First-principles data

Q: What does hybrid DFT (HSE06) give for a complex of P replacing Si and P replacing C in 4H-silicon carbide (#186) (4H polytype, charge +1, spin 1/2, on the hexagonal site of C and the quasi-cubic site of Si, about Cs symmetry, nucleus: P with 3 C at 1.79 to 1.80 Å and 1 P at 2.20 Å, part of the defect and with the most spin) (remark: this charge is never the stable one; the isotropic part lacks core polarization)?
A: The weakest principal phosphorus-31 hyperfine coupling is 25.6 MHz, the middle principal phosphorus-31 HFC value by magnitude is 25.7 MHz and the strongest principal phosphorus-31 hyperfine coupling is 295 MHz.